Formula  Space group  Case  Theory  Remark  Result
hydroxylated h-La<sub>2</sub>O<sub>3</sub>(0001) (10.0 OH nm⁻²)  -  band of the Mo-O stretch of O bonded to three La and Mo (mixed with the symmetric La-O stretch of O bonded to three La and Mo; one mode per cell) at the reacting site after the step O-H* + MoO2Cl2 → O-MoO2Cl* + HCl, cell area 1.2 nm²  PBEsol  not checked against measurements; one of several forms of this termination; the product may have lower forms; rough, from few k-points  integrated IR absorption intensity per cell, summed over both in-plane polarisations 150 km/mol
reaction Rh(acac)(cod)* → Rh(CH3C(O)CHC(CH2)O)(cod)* + H* on Rh(111) precovered with 7.6 O per nm²  -  1.57 nm² cell, acac: acetylacetonate, cod: 1,5-cyclooctadiene  harmonic transition-state theory on rev-vdW-DF2  this method missed its lab check on clean surfaces' barriers; the layer has a lower arrangement that the search missed; the layer rearranges into a higher form than its reference, and a lower one may exist; the search may have missed a lower arrangement of the layer; any barrier to entering the layer is left out; may be too fast, as any rise to the separated fragments isn't counted  log10(reaction probability per collision from the gas) at 300 °C, site blocking by the layer ignored -0.1
intermetallic AuSn  No. 194  NiAs structure, sheared on the (10-10) plane in the [-12-10] direction, all other stresses zero  r²SCAN  past the first instability in r2SCAN  strain perpendicular to the slip plane at a shear strain of 31.5% -0.7 %; strain perpendicular to the slip plane at a shear strain of 33.2% 0.1 %; strain perpendicular to the slip plane at a shear strain of 35% 1.5 %
α-cristobalite SiO2(101) with 4.9 single silanols per nm²  -  reaction O-H* + SiMe(NMe2)3 → O-SiMe(NMe2)2* + HNMe2 (first ligand exchange), 1.63 nm² cell  HSE06-D3(BJ)//r2SCAN+rVV10  not checked against measurements  reactant adsorption energy (negative if bound) -1.06 eV; reaction energy after byproduct desorption, relative to the separated reactants -1.19 eV; reaction energy from separated reactants to separated products at the most favorable site found -1.41 eV; reaction energy ΔE from non-interacting reactants to adsorbed products, desorption not included -1.51 eV; energy required to desorb the gaseous product 0.33 eV
Si  -  nearest-neighbor S<sub>Si</sub>–F<sub>i</sub> pair, total magnetic moment 0 μB for q = +1 and 1 μB for q = 0  r²SCAN  it has rearranged away from the named sites; depends on the cell's size; this method missed its lab check  transition level ε(1+/0) measured from the VBM 0.73 eV; transition level ε(1+/0) measured down from the CBM 0.04 eV
freestanding (101)-oriented tetragonal Hf<sub>0.5</sub>Zr<sub>0.5</sub>O<sub>2</sub> (P42/nmc) thin film with a thickness of 5 cation layers  -  indexed with a = 3.6 Å, b = 3.6 Å, c = 5.2 Å, Hf and Zr on alternating planes, each surface with 4 added O in peroxide form per 45 Å²  r2SCAN+rVV10  not checked against measurements; the bare film is only metastable; it may have no barrier to the lower form; only metastable  energy of the peroxide-bearing film minus that of the bare film and the O<sub>2</sub> consumed, per added O 0.453 eV; ionisation potential shift relative to the clean slab (measured from the bulk valence band maximum, averaged over the two faces) 0.29 eV
polar orthorhombic Pca21 phase of HfO<sub>2</sub> in which yttrium replaces 6.25% of the cations, filling consecutive cation planes normal to c one at a time, and 1.56% of the oxygen atoms are removed for charge balance  -  homogeneous switching, Pca2_1 → Pbcm → Pca2_1 with O crossing the cation planes, stress-free Hf<sub>30</sub>Y<sub>2</sub>O<sub>63</sub> cell  LDA  the same calculation in r2SCAN+rVV10 missed its lab check; real films switch at far lower fields  intrinsic E<sub>c</sub> from the steepest slope of the path (forward) 17.5 MV/cm; ideal coercive field from the steepest point of the switching energy profile, backward 17.5 MV/cm
Sc-doped rutile TiO<sub>2</sub> with 2 Sc replacing Ti and 1 O vacancy per 8 formula units  -  coherent epitaxial (101) film on IrO<sub>2</sub>, most stable of the arrangements tested, P1 structure, in the ideal rutile frame  PBEsol  not checked against measurements; the film keeps a shear from its dopants' order; undoped rutile TiO2 comes out much too soft; includes local shifts around the defects  ionic dipole moment per unit volume from formal charges 7.6 μC/cm2
AlN (aluminum nitride)  -  nearest-neighbor Zn<sub>Al</sub>–Zn<sub>Al</sub> pair, q = +1, S = 3/2, approximate Cs symmetry  r2SCAN on HSE06 geometries  -  total aluminum spin population 0.01 electrons; total nitrogen spin population 2.78 electrons; total zinc spin population 0.21 electrons
amorphous In-Ga oxide (In:Ga = 2:1)  -  O atom (bonded to 3 In and 1 Ga; 3.11 Å from the defect) at interstitial H (charge -1; as H on metal; nearest metals In at 2.0 Å, In at 2.0 Å, Ga at 3.0 Å, Ga at 3.2 Å and In at 3.5 Å)  HSE06 on r2SCAN geometries  such values missed their lab check; a learned potential made the glass; usually not the lowest form at this charge; includes a lasting rearrangement of the glass  C_Q(¹⁷O) 3.20 MHz
monoclinic HfO<sub>2</sub>(-111) hydroxylated to 2.3 terminal OH/nm² and 2.3 bridging OH/nm²  -  reaction O-H* + Ge2H6 → O-GeH3* + GeH4 (first ligand exchange; GeH3 = germyl), 1.31 nm² supercell  transition-state theory on rev-vdW-DF2//r2SCAN+rVV10  r2SCAN+rVV10 missed its lab check on barriers  log_10 k(300 °C) for barrier crossing by the adsorbed reactant (k in s⁻¹) 2.2; log_10 k(400 °C) for barrier crossing by the adsorbed reactant (k in s⁻¹) 3.6
CuCl(110)  -  ligand transfer Cl* + Ga(CH3)3 → CH3* + GaCl(CH3)2, which hands CH3 to a top Cu atom (originally bonded to 3 Cl), 1.60 nm² cell  r2SCAN+rVV10  not checked against measurements; other bonds change too; the whole slab distorted, so it may not be the real surface  final-state energy before desorption, relative to the separated reactants -0.50 eV
beta-Ga2O3  C2/m  Fe on Ga's site next to Li on Ga's site, charge +1, spin 3, on the Ga site with 4 O at a mean 1.84 Å and the Ga site with 6 O at a mean 2.00 Å, about C1 symmetry, nucleus: O with 2 Ga at 1.90 to 2.02 Å and 1 Li at 1.95 Å, 4.61 Å from the atom with the most spin  DD-PBE0 on HSE06 geometries  -  isotropic hyperfine parameter a for ¹⁷O -10.1 MHz; anisotropic ¹⁷O hyperfine coupling constant b (A∥ = a + 2b) -21.4 MHz; quadrupolar coupling constant χ of oxygen-17 -12.7 MHz; integrated spin magnetization in the atom's Voronoi volume 0.842 electrons
SiH<sub>4</sub> on Si-precovered (8.9 nm⁻²), Si-terminated Mo<sub>3</sub>Si(110)  -  surface cell area 1.35 nm²  rev-vdW-DF2  this method missed its lab check on clean surfaces  ΔE<sub>ads</sub> (negative for stable adsorption) -0.28 eV
CH<sub>3</sub>CH<sub>2</sub>NCH<sub>2</sub>_ads → CH<sub>2</sub>CH<sub>2</sub>NCH<sub>2</sub>_ads + H_ads on aluminum-terminated Ni<sub>2</sub>Al<sub>3</sub>(10-11)  -  -  harmonic transition-state theory on optB88-vdW//rev-vdW-DF2  the same calculation in rev-vdW-DF2 missed its lab check on barriers  decadic logarithm of the forward rate coefficient in s⁻¹ at 200 °C -4.1; decadic logarithm of the forward rate coefficient in s⁻¹ at 300 °C -1.2; decadic logarithm of the forward rate coefficient in s⁻¹ at 400 °C 0.8; log10(k<sub>rev</sub>/s⁻¹) at 300 °C, per site at unit coverages -1.3; log10 of the reaction probability per incident gas molecule at 300 °C 0.0
NH<sub>4</sub>⁺-assisted cleavage by F⁻ of the Si–O bond in a Si(OSiH<sub>3</sub>)<sub>3</sub>-OSiH<sub>3</sub> cluster representing SiO<sub>2</sub> in water  -  3 additional explicit water molecules, 1 M preassociated etchant, associative pathway  ωB97M-V/SMD//B3LYP-D4  this method missed its lab check  ΔE<sub>elec</sub> of the reactant complex vs. separated reactants -33.1 kJ/mol; relative electronic energy of TS1 (Si–F bond forming, separated reactants = 0) -36.3 kJ/mol; electronic energy of the intermediate (IM, adduct) relative to the separated-reactant asymptote -56.5 kJ/mol; E<sub>el</sub>(TS2, Si–O cleavage) − E<sub>el</sub>(separated reactants) -0.9 kJ/mol; relative electronic energy of the product complex (separated reactants set to zero) -49.2 kJ/mol
a single Au adatom at a close-packed step of Ni(100)  -  -  r2SCAN+rVV10  this method missed its lab check on metal adatoms  adatom binding energy at the foot of the step, relative to the free atom (negative if bound) -4.223 eV
amorphous In-Ga-Zn oxide (In:Ga:Zn = 10:1:1)  -  O atom (bonded to 3 In and 1 Zn; 3.85 Å from the defect) at an O vacancy holding one H (charge -1; as H on metal; the missing O was bonded to 4 In; nearest metals In at 2.0 Å, In at 2.0 Å, In at 2.5 Å, In at 2.5 Å and Zn at 3.4 Å)  r²SCAN  not checked against measurements; a learned potential made the glass; it may ionize in a larger cell; metals trap two of the electrons, and in HSE06 such forms are almost never as stable as charge +1; without the cell's charged background, about 0.2 eV higher per unit of positive charge; with the core hole its sign may differ  initial-state contribution to the O 1s binding energy shift from the average over O atoms in the defect-free film -0.48 eV; O 1s binding energy shift in the initial-state approximation, relative to the same atom without the defect 0.04 eV
amorphous In-Ga-O with In:Ga = 1:5  -  Ga atom (neighbours O at 1.82, 1.87 and 1.91 Å; nearest metal Ga at 2.85 Å; 2.47 Å from the defect) with the most spin in its sphere at an O vacancy holding one H (charge 0; as H on metal; the missing O was bonded to 3 Ga; nearest metals Ga at 1.9 Å, Ga at 1.9 Å, Ga at 2.5 Å, Ga at 3.3 Å and Ga at 3.5 Å)  r²SCAN  a learned potential made the glass; this form is never the stable one in HSE06  atomic s spin population ρ<sub>s</sub> in the PAW sphere 0.121 electrons; p-projected spin density integrated over the atomic PAW sphere 0.114 electrons; n<sub>d</sub>↑ − n<sub>d</sub>↓ in the atom's PAW sphere 0.014 electrons
atomic I coadsorbed with 4.9 preadsorbed C<sub>2</sub>H<sub>5</sub> per nm² on Ru(0001)  -  surface cell area 1.02 nm²  RPBE//rev-vdW-DF2  the same calculation in rev-vdW-DF2 missed its lab check on clean surfaces; the layer has a lower arrangement that the search missed; the search may have missed a lower arrangement of the layer  ΔE<sub>ads</sub> (negative for stable adsorption) -2.42 eV; ΔΔE_ads vs. clean surface (positive = weaker binding) 0.56 eV
CHC(O)CHC(CH)O(ads) → CHC(O)CC(CH)O(ads) + H(ads) on the Ir(100) surface  -  -  optB88-vdW//rev-vdW-DF2  not checked against measurements  Δ<sub>r</sub>E for separately adsorbed species -0.41 eV
amorphous In-Ga-Zn oxide (In:Ga:Zn = 1:1:2)  -  O atom (bonded to 1 Ga and 2 Zn; 2.43 Å from the defect) at interstitial H (charge +1; as a hydroxyl; nearest metals In at 2.7 Å, In at 2.8 Å, Zn at 2.9 Å, Zn at 2.9 Å and Ga at 3.1 Å)  HSE06 on r2SCAN geometries  such values missed their lab check; a learned potential made the glass  C_Q(¹⁷O) -4.74 MHz
h-BN  P63/mmc  C on B's site next to C on B's site, at the measured lattice, charge +1, spin 1/2, about C2v symmetry, nucleus: B with 3 N at 1.44 to 1.47 Å, 2.5 Å from the atom with the most spin, mean of 2 alike  r2SCAN on HSE06 geometries  -  C<sub>Q</sub>(¹¹B) 3.52 MHz; integrated spin magnetization in the atom's Voronoi volume 0.024 electrons
(0001)-oriented β-Si<sub>3</sub>N<sub>4</sub> with 6.0 OH and 6.0 NH surface species per nm²  -  band of the antisymmetric C-H stretch of CH3 bonded to N (the lower in wavenumber of 2 such; 9 modes per cell) at the reacting site after the step O-H* + Hf(NMe2)4 → O-Hf(NMe2)3* + HNMe2, cell area 1.5 nm²  r2SCAN+rVV10  such values missed their lab check in r2SCAN+rVV10; the product may have lower forms  lower end of the band's harmonic frequency range 2992 cm⁻¹; highest harmonic frequency in the band 3032 cm⁻¹; harmonic wavenumber for polarization perpendicular to the surface 2997 cm⁻¹; infrared absorption wavenumber (harmonic approx., in-plane field) 3018 cm⁻¹
the reaction Ti(N(CH3)2)2Cl2* → Ti(N(CH3)2)2Cl* + Cl* on Al-terminated Al3Ti(110) precovered with 8.6 C per nm²  -  1.4 nm² cell  optB88-vdW//rev-vdW-DF2  this method puts whole depositions too far uphill; the surface itself rearranges; the layer rearranges into a lower form than its reference; it may split as it lands; the layer rearranges into a higher form than its reference, and a lower one may exist; an adsorbed state may be short-lived; the layer has a lower arrangement that the search missed; may include a further rebuilding of the surface  Δ<sub>r</sub>E for separately adsorbed species -0.75 eV
wurtzite GaN  P63mc  Be on Ga's site next to a vacancy of N, charge +1, spin 1/2, about C3v symmetry, nucleus: Ga with 4 N at 1.94 to 1.97 Å, 5.26 Å from the atom with the most spin, mean of 3 alike  r2SCAN on HSE06 geometries  this charge is never the stable one  nuclear quadrupole coupling constant (NQCC) of gallium-69 4.78 MHz; integrated spin magnetization in the atom's Voronoi volume 0.002 electrons
amorphous InGaZnO4 (cooled at 270 K/ps)  -  Zn atom (bonded to 4 O; 3.91 Å from the defect) at an O vacancy holding one H (charge -1; as H on metal; the missing O was bonded to 1 In, 1 Ga and 2 Zn; nearest metals Ga at 1.7 Å, Zn at 1.9 Å, In at 2.1 Å, Zn at 2.2 Å and Zn at 3.4 Å)  HSE06 on r2SCAN geometries  such values missed their lab check; a learned potential made the glass; metals trap two of the electrons, and in HSE06 such forms are almost never as stable as charge +1; the sign means little, as η is near 1  ⁶⁷Zn quadrupole coupling C_Q (eQV_zz/h) -24.9 MHz
isolated W adatom on Al(111) whose top layer contains Ta at a fraction of 1/4  -  -  r2SCAN+rVV10  the adatom is metastable, as it's lower once it enters or rearranges the surface; the added element's arrangement is assumed  energy change on swapping places with a surface atom -2.748 eV
a parallel bilayer of GaSe-type AlSe on ZrS2 in AbC AbbA stacking  -  sites lettered from the bottom, anions in capitals, strained to a common lattice  rev-vdW-DF2  not checked against measurements; sensitive to the choice of valence shells  interlayer separation measured between the facing planes of atoms 3.052 angstrom
InP (indium phosphide)  -  nearest-neighbor N<sub>P</sub>–S<sub>P</sub> pair, charge +1, Cs symmetry, local vibrational mode: the 2nd highest of 3  r²SCAN  -  harmonic frequency ω 434 cm⁻¹; harmonic mode frequency ω (64-site supercell, Brillouin zone sampled at one point) 434 cm⁻¹; harmonic wavenumber after ¹⁴N → ¹⁵N isotopic substitution at the defect N atom 421 cm⁻¹
amorphous Ga-Zn-O with Ga:Zn = 1:5  -  Zn atom (with a share of the trapped electrons; neighbours O at 1.99, 2.01 and 2.13 Å; nearest metal Zn at 2.48 Å; 1.72 Å from the defect) at an O vacancy holding one H (charge -1; as H on metal; the missing O was bonded to 4 Zn; nearest metals Zn at 1.6 Å, Zn at 1.7 Å, Zn at 1.7 Å, Zn at 2.2 Å and Zn at 3.5 Å)  r²SCAN  a learned potential made the glass; metals trap two of the electrons, and in HSE06 such forms are almost never as stable as charge +1  number of s electrons gained within the atom's sphere on introducing the defect 0.06
a-InGaZnO (In:Ga:Zn = 3:2:1)  -  O atom (bonded to 3 In and 1 Ga; 2.91 Å from the defect) at an O vacancy (charge 0; the missing O was bonded to 2 In and 1 Ga; nearest metals In at 1.7 Å, In at 1.9 Å, Ga at 2.6 Å, Ga at 3.1 Å and Ga at 3.4 Å)  r²SCAN  not checked against measurements; a learned potential made the glass; with the core hole its sign may differ  initial-state contribution to the O 1s binding energy shift from the average over O atoms in the defect-free film -0.31 eV; O 1s binding energy shift in the initial-state approximation, relative to the same atom without the defect -0.07 eV